Formula; Space group; System; Theory; Cell volume per atom [A^3/atom]
tetragonal ordered BaZr0.5Ti0.5O3; P4/mmm, No. 123; -2.4% (001) biaxial strain; DFT-PBEsol; 13.2